Crystal	Symmetry	Case	Functional	Remark	E<sub>f</sub> [eV]	experimental value
AlGa<sub>2</sub>Sc<sub>3</sub>N<sub>6</sub>	Cm	neutral point defect v<sub>Ga</sub> (site 2 of 2), 36-atom supercell, referenced to the pure elements	r2SCAN meta-GGA	-	6.67	-
fcc Cu	-	neutral point defect v<sub>Cu</sub>, 27-atom supercell, referenced to the pure elements	GGA-PBE	doubtful: it includes the strain energy of another functional's geometry	1.04	Cu (Fm-3m): vacancy formation energy = 1.28 eV (monovacancy)
MoSSe	P3m1	neutral point defect v<sub>S</sub> (site 4 of 4), 36-atom supercell, referenced to the pure elements	MACE-MPA-0+D3(BJ) (machine-learned potential)	-	3.17	-
cubic ZnSe	-	neutral point defect Se<sub>i</sub>, Se-rich limit, 32-atom supercell	GGA-PBE	-	2.32	-
Ge<sub>2</sub>SiN<sub>4</sub>	P2<sub>1</sub>/m	neutral point defect v<sub>N</sub> (site 3 of 4), 28-atom supercell, referenced to the pure elements	r2SCAN meta-GGA	-	3.13	-
Mg2SiO4	Fd-3m	neutral H interstitial, 28-atom cell, from the pure elements	MACE-MPA-0 (machine-learned potential)	-	1.48	-
MAX-phase AlTi<sub>2</sub>N	-	neutral point defect N<sub>Al</sub>, 32-atom supercell, referenced to the pure elements	GGA-PBE	-	2.07	-
vacancy-ordered double perovskite SnCs<sub>2</sub>Cl<sub>6</sub>	Fm-3m	neutral point defect v<sub>Cl</sub>, 36-atom supercell, referenced to the pure elements	SevenNet-0+D3(BJ) (machine-learned potential)	-	1.72	-
MoW<sub>2</sub>C<sub>3</sub>	P-6m2	neutral point defect v<sub>C</sub> (next to 3 Mo and 3 W), 24-atom supercell, referenced to the pure elements	r2SCAN meta-GGA	-	2.80	-
AlCu	P21/m	neutral Al-on-Cu antisite (12-fold site), 32-atom cell, Cu-rich	GGA-PBEsol	-	0.94	-
ZnAu	P6<sub>3</sub>/mmc	neutral point defect Au<sub>Zn</sub>, Au-rich limit, 32-atom supercell	PET-OMAD-S (machine-learned potential)	-	0.46	-
Pt<sub>2</sub>Si	P31m	neutral point defect Si<sub>Pt</sub> (4-fold site), Pt-rich limit, 27-atom supercell	GGA-PBE	doubtful: it includes the strain energy of another functional's geometry	4.13	-